Simulation summary

* monoclinic calcium niobium vanadium oxide (CaNbVO6) (space group Cm, monoclinic): PET-MAD-S 1.6+D3(BJ) (machine-learned potential) (remark: doubtful: the cell and its end members may not have kept one structure) E_mix (ref. CaV2O6 and CaNb2O6, both C2/m) 10.50 meV per atom